Computed values

We ran MS2 on WMo (Ama2) and found that its density of states within about 0.2 eV of the Fermi level is 0.452 states/eV per atom.